GaVO2 (R-3m, no. 166) by DFT-r2SCAN -> magnetic moment per atom 0.00 Bohr magnetons per atom
ferroelectric lithium tantalate by DFT-r2SCAN -> magnetic moment per atom 0.00 Bohr magnetons per atom
Mg4BAsSe4 (P3m1) by r2SCAN+rVV10 -> magnetic moment per atom 0.00 Bohr magnetons per atom
Ti6Cr6Ge5Sb (P-62m) by DFT-r2SCAN -> magnetic moment per atom 0.60 Bohr magnetons per atom
FeAlGe2 (Cmce) by DFT-r2SCAN -> magnetic moment per atom 0.00 Bohr magnetons per atom
WMo2N3 (Amm2) by DFT-r2SCAN -> magnetic moment per atom 0.00 Bohr magnetons per atom
LiHgTe2 (R-3m) by r2SCAN+rVV10 -> magnetic moment per atom 0.00 Bohr magnetons per atom
Fe2Se3 (Pmmn) by r2SCAN+rVV10 -> magnetic moment per atom 0.00 Bohr magnetons per atom
Te2S4 (Cmc2_1, no. 36) by rev-vdW-DF2 -> magnetic moment per atom 0.00 Bohr magnetons per atom
SrSnO (P3m1) by DFT-r2SCAN -> magnetic moment per atom 0.00 Bohr magnetons per atom
Ni7Mn23O40 (C2, no. 5) by r2SCAN+U -> magnetic moment per atom 1.16 Bohr magnetons per atom
MnRhO2(SeO3) (P21/c) by r2SCAN+U+rVV10 (remark: the magnetic order is undecided) -> magnetic moment per atom 0.54 Bohr magnetons per atom
PdTaO3(BO3) (P-3, no. 147) by DFT-r2SCAN -> magnetic moment per atom 0.00 Bohr magnetons per atom
Au2SnO4 (P-1, no. 2) by r2SCAN+rVV10 -> magnetic moment per atom 0.00 Bohr magnetons per atom
YCu3InTc3O12 (R-3, no. 148) by r2SCAN+U -> magnetic moment per atom 0.30 Bohr magnetons per atom
Bi2SnS5 (Pmn2_1, no. 31) by r2SCAN+rVV10 -> magnetic moment per atom 0.00 Bohr magnetons per atom
CoPdZrO6 (Pc) by r2SCAN+U (remark: the magnetic order is undecided) -> magnetic moment per atom 0.11 Bohr magnetons per atom
K9Co7O16 (P2, no. 3) by DFT-HSE06 -> magnetic moment per atom 0.19 Bohr magnetons per atom
ZnCrF4 (P2/c) by r2SCAN+U -> magnetic moment per atom 0.00 Bohr magnetons per atom
SrInO2(NO2) (P2_1/m, no. 11) by DFT-r2SCAN -> magnetic moment per atom 0.00 Bohr magnetons per atom
BiSi2Se6 (P-1, no. 2) by r2SCAN+rVV10 -> magnetic moment per atom 0.00 Bohr magnetons per atom
ZrVSbO7 (P4_2/mmc, no. 131) by r2SCAN+rVV10 -> magnetic moment per atom 0.00 Bohr magnetons per atom
B2 NiAl (Pm-3m) by DFT-r2SCAN -> magnetic moment per atom 0.00 Bohr magnetons per atom
C15 LaRu2 (Fd-3m) by DFT-r2SCAN (remark: the magnetic order is undecided) -> magnetic moment per atom 0.11 Bohr magnetons per atom